Task: estimate the optB88-vdW//rev-vdW-DF2 result for the reaction Ru(PhEt)(chd)* + O* → Ru(cyclo[C(CHCH3)CHCHCHCHCH])(chd)* + OH* on Ru(0001) precovered with 7.5 O per nm² (1.59 nm² cell, PhEt: ethylbenzene, chd: 1,3-cyclohexadiene) (remark: the same calculation in rev-vdW-DF2 missed its lab check on clean surfaces' barriers; the clean surface's cell may differ in width).
Answer: transition-state destabilisation relative to the clean surface, both energies referenced to the gas (positive = less stable) 0.92 eV